Calculated properties

CdGePAs (space group C2)
functional: HSE
density: 5.066 g/cm³
mean distance to the nearest neighbour: 2.428 Å

RhCo5Ni4 (space group P3m1)
functional: r²SCAN
density: 9.471 g/cm³
mean distance to the nearest neighbour: 2.453 Å
lattice constant a: 2.518 Å
lattice constant c: 20.18 Å
mean distance from the Rh site to its 12 nearest neighbours: 2.553 Å

Pb5C2Ge3 (space group R3m)
functional: r²SCAN
density: 7.988 g/cm³
mean distance to the nearest neighbour: 2.485 Å
lattice constant a: 4.174 Å
lattice constant c: 52.83 Å
mean distance from the Pb site to its first shell of neighbours: 2.557 Å

ZnGeF6 (space group P-31c)
functional: r²SCAN
density: 4.563 g/cm³
mean distance to the nearest neighbour: 1.837 Å
lattice constant a: 4.838 Å
lattice constant c: 9.048 Å
mean distance from the Zn site to its 6 nearest neighbours: 2.031 Å

Ti5V2 (space group I4/mmm)
functional: r²SCAN
density: 4.986 g/cm³
mean distance to the nearest neighbour: 2.728 Å
lattice constant a: 3.030 Å
lattice constant c: 24.76 Å
mean distance from the Ti site to its first shell of neighbours: 2.923 Å

Cs2InCrCl6 (space group Fm-3m)
functional: HSE
remark: not the ground state
density: 3.414 g/cm³
mean distance to the nearest neighbour: 2.726 Å
lattice constant a: 10.79 Å
mean distance from the Cl site to its first shell of neighbours: 2.368 Å

Hf8Pt (space group I4/mmm)
functional: r²SCAN
density: 14.37 g/cm³
mean distance to the nearest neighbour: 2.952 Å
lattice constant a: 10.68 Å
lattice constant c: 3.291 Å
mean distance from the Hf site to its first shell of neighbours: 3.148 Å

InAl3P3N (space group Pmm2)
functional: r²SCAN
density: 3.415 g/cm³
mean distance to the nearest neighbour: 2.244 Å
lattice constant a: 3.764 Å
lattice constant b: 3.766 Å
lattice constant c: 10.38 Å
mean distance from the N site to its 4 nearest neighbours: 2.045 Å

MgLaIrGe2 (space group F222), F222 order
functional: r²SCAN
density: 8.347 g/cm³
mean distance to the nearest neighbour: 2.657 Å
lattice constant a: 5.980 Å
lattice constant b: 11.04 Å
lattice constant c: 18.11 Å

CsNa2P (space group R-3m)
functional: GGA-PBEsol
density: 2.763 g/cm³
mean distance to the nearest neighbour: 3.060 Å
lattice constant a: 4.918 Å
lattice constant c: 18.06 Å
mean distance from the P site to its 6 nearest neighbours: 2.892 Å

Mo3ReS8 (space group P-6m2)
functional: r2SCAN+D3(BJ)
density: 5.671 g/cm³
mean distance to the nearest neighbour: 2.398 Å
lattice constant a: 3.179 Å
lattice constant c: 24.44 Å
mean distance from the Mo site to its 6 nearest neighbours: 2.403 Å

Hf4Te3Se5 (space group Pm)
functional: r²SCAN
density: 7.391 g/cm³
mean distance to the nearest neighbour: 2.691 Å
lattice constant a: 6.481 Å
lattice constant b: 3.874 Å
lattice constant c: 13.36 Å
β of the conventional cell: 91.78 °

TiPt2S4Te2 (space group C2/m)
functional: r2SCAN+D3(BJ)
density: 6.810 g/cm³
mean distance to the nearest neighbour: 2.463 Å
lattice constant a: 18.39 Å
lattice constant b: 3.560 Å
lattice constant c: 6.147 Å
β of the conventional cell: 95.64 °

Zr2VS4Se2 (space group P3m1)
functional: rev-vdW-DF2
density: 4.338 g/cm³
mean distance to the nearest neighbour: 2.558 Å
lattice constant a: 3.487 Å
lattice constant c: 18.89 Å
mean distance from the Zr site to its 6 nearest neighbours: 2.567 Å

TiMo3V2N6 (space group P3m1)
functional: r²SCAN
density: 7.601 g/cm³
mean distance to the nearest neighbour: 2.107 Å
lattice constant a: 2.827 Å
lattice constant c: 16.46 Å
mean distance from the Ti site to its 6 nearest neighbours: 2.118 Å

Ti9Al3CN2 (space group P-3m1)
functional: r²SCAN
density: 4.337 g/cm³
mean distance to the nearest neighbour: 2.232 Å
lattice constant a: 5.838 Å
lattice constant c: 7.158 Å
mean distance from the Al site to its 12 nearest neighbours: 2.920 Å

GaLuO3 (space group R3m)
functional: r²SCAN
density: 7.615 g/cm³
mean distance to the nearest neighbour: 2.076 Å
lattice constant a: 3.412 Å
lattice constant c: 18.99 Å
mean distance from the Lu site to its 4 nearest neighbours: 2.043 Å
observed: GaLuO3 (phase not stated): density 8.8 g/cm³

Ta2NbIr3Ga3 (space group Amm2), Amm2 order with 67% unlike pairs
functional: r²SCAN
density: 14.80 g/cm³
mean distance to the nearest neighbour: 2.657 Å
lattice constant a: 5.845 Å
lattice constant b: 12.84 Å
lattice constant c: 7.418 Å

CoCuAl2 (space group Cmme)
functional: r²SCAN
density: 6.033 g/cm³
mean distance to the nearest neighbour: 2.480 Å
lattice constant a: 4.970 Å
lattice constant b: 7.830 Å
lattice constant c: 4.991 Å
mean distance from the Co site to its 14 nearest neighbours: 2.677 Å

Ni3Au3Ga2 (space group Pmmm)
functional: r²SCAN
density: 13.50 g/cm³
mean distance to the nearest neighbour: 2.606 Å
lattice constant a: 3.788 Å
lattice constant b: 3.890 Å
lattice constant c: 7.568 Å
mean distance from the Au site to its 12 nearest neighbours: 2.726 Å

CaHfN2 (space group Imma), C2/m order
functional: r²SCAN
density: 7.995 g/cm³
mean distance to the nearest neighbour: 2.272 Å
lattice constant a: 6.555 Å
lattice constant b: 9.390 Å
lattice constant c: 6.656 Å

La3HfN2 (space group I4/mmm)
functional: r²SCAN
density: 7.772 g/cm³
mean distance to the nearest neighbour: 2.378 Å
lattice constant a: 5.340 Å
lattice constant c: 9.338 Å
mean distance from the Hf site to its 22 nearest neighbours: 3.826 Å

Au3Ga (space group Pnma)
functional: GGA-PBEsol
density: 15.66 g/cm³
mean distance to the nearest neighbour: 2.618 Å
lattice constant a: 5.368 Å
lattice constant b: 7.572 Å
lattice constant c: 6.893 Å
shortest distance from Au to another atom: 2.613 Å

HfZrSe6 (space group Pm)
functional: r2SCAN+D3(BJ)
density: 6.510 g/cm³
mean distance to the nearest neighbour: 2.534 Å
lattice constant a: 5.410 Å
lattice constant b: 3.737 Å
lattice constant c: 9.462 Å
β of the conventional cell: 97.53 °

SiO2 (space group I4/m)
functional: r²SCAN
density: 3.532 g/cm³
mean distance to the nearest neighbour: 1.762 Å
lattice constant a: 9.196 Å
lattice constant c: 2.672 Å
mean distance from the Si site to its 6 nearest neighbours: 1.782 Å
observed: SiO2 (phase not stated): density 2.6 g/cm³ (298 K)

Pd8Li (space group I4/mmm)
functional: r²SCAN
density: 10.85 g/cm³
mean distance to the nearest neighbour: 2.708 Å
lattice constant a: 8.238 Å
lattice constant c: 3.873 Å
mean distance from the Li site to its 12 nearest neighbours: 2.718 Å

W16AgAu (space group C2/m)
functional: r²SCAN
density: 18.59 g/cm³
mean distance to the nearest neighbour: 2.708 Å
lattice constant a: 10.06 Å
lattice constant b: 9.541 Å
lattice constant c: 6.375 Å
β of the conventional cell: 108.5 °

MnCoHfSi2 (space group I-4m2)
functional: GGA-PBEsol
density: 8.660 g/cm³
mean distance to the nearest neighbour: 2.361 Å
lattice constant a: 3.803 Å
lattice constant c: 9.240 Å
mean distance from the Hf site to its 16 nearest neighbours: 2.962 Å

In2Si2O7 (space group P21/c)
functional: r²SCAN
density: 5.039 g/cm³
mean distance to the nearest neighbour: 1.714 Å
lattice constant a: 4.708 Å
lattice constant b: 10.36 Å
lattice constant c: 5.416 Å
β of the conventional cell: 97.00 °
observed: In2Si2O7 (C2/m): density 5112 kg/m³

HfPtTe4 (space group P2/m)
functional: r2SCAN+D3(BJ)
density: 8.471 g/cm³
mean distance to the nearest neighbour: 2.755 Å
lattice constant a: 6.427 Å
lattice constant b: 4.004 Å
lattice constant c: 6.735 Å
β of the conventional cell: 91.37 °

Ge5SSe5Te4 (space group P3m1)
functional: r2SCAN+D3(BJ)
density: 5.873 g/cm³
mean distance to the nearest neighbour: 2.629 Å
lattice constant a: 3.651 Å
lattice constant c: 31.84 Å
mean distance from the Ge site to its 6 nearest neighbours: 2.648 Å

Pt2Li3 (space group I4/mmm)
functional: GGA-PBEsol
density: 9.583 g/cm³
mean distance to the nearest neighbour: 2.569 Å
lattice constant a: 2.738 Å
lattice constant c: 19.00 Å
mean distance from the Li site to its 12 nearest neighbours: 2.782 Å